Simulation summary

Calculations on V_O near the interface of amorphous HfO2 deposited on monolayer WSe2 (2.0 Å into the amorphous HfO2 from interface 1, total charge 0, reaction: the O vacancy + H2 → 2 H on its cations) with r2SCAN+rVV10 (remark: one path at one site in one model; the start was held apart, and is no minimum; the H2 is bound to the site; not checked against measurements) yield an energy of the initial state relative to the neutral site alone and H2 in the gas of -0.16 eV.
With PBEsol ΔSCF on r2SCAN+rVV10 geometries, we obtain for a Zn atom (in C6H18HfN3OZn; bonded to O and N, and to 2 O of the surface) of the adsorbed product of the step Zn-O-H* + Hf(NMe2)4 → Zn-O-Hf(NMe2)3* + HNMe2 (earlier: ZnMe2 binds at O-H and loses Me as CH4, then H2O replaces the grafted group's Me with OH, releasing CH4) on low-cristobalite SiO2 (101) facet terminated by single silanols at 4.9/nm² (at a coverage of 0.61/nm²) (remark: not checked against measurements; the product may have lower forms) a core-level Zn 2p3/2 binding-energy shift (relative to Zn bonded to 2 C in gaseous ZnMe2) of -1.32 eV.
With r2SCAN+rVV10, we obtain for aluminum and cerium co-doped monoclinic ZrO2 (P21/c) on 6.25% and 3.12% of cation sites respectively, with 1.56% of O sites vacant for charge compensation (unstressed, disorder represented by a single Zr29Al2CeO63 quasirandom cell) an effective coordination number of O of 3.3 and a mean bond length of O of 2.125 Å.
Calculations on the reaction RuO4 → RuO3* + O* at a full inhibitor layer of iodoethane (bound by EtI → C2H5* + I*; 2.7 per nm²), less one molecule per cell, on clean Cu(111) surface (slab cell with a surface area of 1.48 nm²) with rev-vdW-DF2//r2SCAN+rVV10 (remark: not checked against measurements) yield a transition-state energy (relative to the separated reactants) of -2.03 eV, an activation barrier (from the adsorbed state) of 0.71 eV, a shift of the transition-state energy by the inhibitor (inhibited less uninhibited surface, each at its best site) of -0.23 eV and a reaction energy (from the separated reactants to the adsorbed products) of -2.27 eV.
With ωB97M-V/SMD//B3LYP-D4, we obtain for the third activated complex formed as H3PO4 breaks the Si–N bond of Si(NH2)2F-NHSiH3 (a cluster mimicking silicon nitride) in aqueous solution (no further explicit waters, etchant at 1 mol/L, associative path; at this point: Si-N breaks) an intrinsic atomic orbital charge on the central Si of 1.96 e and an intrinsic atomic orbital charge on the leaving N of -1.03 e.
With ωB97X-D3(BJ), we obtain for the reactant complex of the gas-phase oxygen transfer MoI4 + N2O → MoOI4 + N2 (triplet) a N-O distance (bond that the reaction breaks) of 1.18 Å, a N-O Mayer bond order (bond that the reaction breaks) of 1.66, a Mo-O distance (bond that the reaction forms) of 3.47 Å and a Mo-O Mayer bond order (bond that the reaction forms) of 0.03.
Calculations on a Ga atom (with a share of the trapped electrons; neighbours O at 1.85, 1.92 and 1.95 Å; nearest metal In at 2.62 Å; 2.16 Å from the defect) at an O vacancy holding one H (charge -1; as H on metal; the missing O was bonded to 1 In, 1 Ga and 2 Zn; nearest metals Zn at 1.8 Å, In at 2.0 Å, Ga at 2.2 Å, Zn at 2.3 Å and In at 3.4 Å) in InGaZnO4 (amorphous, quench rate = 270 K/ps) with LAK ΔSCF on r2SCAN geometries (remark: not checked against measurements; a learned potential made the glass; it may ionize in a larger cell; metals trap two of the electrons, and in HSE06 such forms are almost never as stable as charge +1; includes a lasting rearrangement of the glass; without the cell's charged background, about 0.2 eV higher per unit of positive charge) yield a core-level Ga 2p binding-energy shift (relative to its element's mean in the defect-free film) of -0.72 eV.
With PBE0-D3(BJ)//ωB97X-D3(BJ), we obtain for e + ZrCl2Br → Cl + ZrClBr+ + 2e (dissociative ionization, gas phase) (remark: not checked against measurements) a thermochemical threshold energy at 0 K of 12.37 eV.
Calculations on the gas-phase ion-pair formation e⁻ + BBr2 → BBr⁺ + Br⁻ + e⁻ with PBE0-D3(BJ)//ωB97X-D3(BJ) (remark: not checked against measurements) yield a thermochemical threshold energy at 0 K of 9.29 eV.
Calculations on the gas-phase dissociation TaCl5⁺ → TaCl4 + Cl⁺ with ωB97M-V//ωB97X-D3(BJ) (remark: not checked against measurements) yield a dissociation energy at 0 K of 6.22 eV.
Calculations on the Fe_{Sc} defect in Al7 N8 Sc1 (Cm, monoclinic) (alloy with ordered site occupancies) with HSE06 (remark: a charge may not be stable; this method missed its lab check) yield a highest stable charge of 2 e.
Calculations on Hf(NH)Br adsorbed on the Hf/N termination of HfN(100) with RPBE//rev-vdW-DF2 (remark: the same calculation in rev-vdW-DF2 missed its lab check; the program warned about an electronic state) yield a formation energy (against Hf(s), HBr(g), NH3(g) and H2(g)) of -2.52 eV.